HSE06 on r2SCAN geometries predicts that an In atom (bonded to 6 O; 3.98 Å from the defect) at interstitial H (charge -1; as H on metal; nearest metals Zn at 1.6 Å, Zn at 2.0 Å, In at 2.7 Å, Ga at 2.8 Å and Zn at 3.1 Å) in InGaZnO4 (amorphous, quench rate = 270 K/ps) (remark: such values missed their lab check, which had only other elements; a learned potential made the glass; usually not the lowest form at this charge; includes a lasting rearrangement of the glass) has a quadrupole coupling C_Q of ¹¹⁵In of -156 MHz.